First-principles data

- monoclinic GeSSe (Cc): r2SCAN volume 26.3 Å³/atom
- hexagonal Zn$_{3}$S$_{2}$Te (P6$_{3}$mc): TASK electron effective mass 0.23 m_e
- orthorhombic LaInSiSn (Pmmm), on the lattice of LaInGaSn: PBEsol (remark: doubtful) mean Fermi velocity 6.840 10⁵ m/s
- trigonal Li$_{2}$GeF$_{6}$ (P$\bar{3}$1m): SCAN formation energy -2.96 eV/atom
- tetragonal AgCaO$_{2}$ (P4/mmm), on the lattice of SrAgO2: MACE-MPA-0 (machine-learned potential) (remark: without LO-TO splitting) highest zone-center phonon 523 cm-1
- orthorhombic CoPtMo$_{2}$ (Pmm2): r2SCAN density of states within about 0.2 eV of the Fermi level 0.589 states/eV per atom, mean Fermi velocity 4.744 10⁵ m/s
- tetragonal CuK$_{4}$RbO$_{2}$S (P4/mmm): HISS+SOC calculated smallest direct gap 3.271 eV
- orthorhombic Zn$_{3}$MgF$_{8}$ (Immm): DD-RSH-CAM calculated smallest direct gap 11.64 eV